First-principles data

At the r2SCAN meta-GGA level, Ge2Si7C (R3m, #160) shows an a of 3.744 angstrom, a c-axis lattice parameter of 46.00 angstrom, a volumetric mass density of 3.157 g/cm³, an average nearest-neighbor distance of 2.229 angstrom and a minimum interatomic distance of 1.902 angstrom.